{"formula": "3R-MoSe₂", "xc": "PBEsol+DMFT", "largest paramagnetic-state d-shell local moment at long times [μ_B]": 0.050, "max. instantaneous d moment [μ_B]": 1.756}
{"formula": "Sn₄S₇O", "sg": "P1, #1", "xc": "r2SCAN", "frequency of the lowest Γ-point optical mode (negative values denote imaginary frequencies) [cm^-1]": 35.30, "one-third of the trace of the high-frequency dielectric tensor": 5.040, "orientationally averaged refractive index in the long-wavelength limit": 2.245}
{"formula": "ordered In₀.₇₅Al₀.₂₅As₀.₅Sb₀.₅", "sg": "Cmm2, #35", "xc": "BEEF-vdW", "Debye characteristic temperature from elastic data [K]": 221.9}
{"formula": "HfSi₂GeO₈", "sg": "Cmm2, #35", "xc": "MACE-MPA-0 (machine-learned potential)", "frequency of the lowest Γ-point optical mode (negative values denote imaginary frequencies) [cm^-1]": 112.6}
{"formula": "LaBiO₄", "sg": "I4₁/a, #88", "xc": "r2SCAN", "remark": "doubtful", "direction-averaged hole mass mh (harmonic mean) [m_0]": 3.308}
{"formula": "ordered Ge₀.₂Si₀.₈C", "sg": "I4̄m2, #119", "xc": "PBEsol", "Debye characteristic temperature from elastic data [K]": 1018}
{"formula": "Hf₂Si", "sg": "I4/mcm, #140", "case": "(001) plane strained biaxially by -1.2%", "xc": "HSE06", "electronic DOS in a window of about ±0.2 eV centered on the Fermi energy [states/eV per atom]": 0.339, "energy relative to the unstrained structure [meV atom⁻¹]": 4.996, "average of the two in-plane principal stresses (tension taken as positive) [GPa]": -3.647}
{"formula": "Rb₂Na₂HgAs₂", "sg": "R3̄m, #166", "case": "lattice parameters set to K₂Na₂HgAs₂ values", "xc": "PET-MAD-S 1.6 (machine-learned potential)", "remark": "without LO-TO splitting", "highest phonon wavenumber at q = 0 (without LO–TO splitting) [cm^-1]": 260}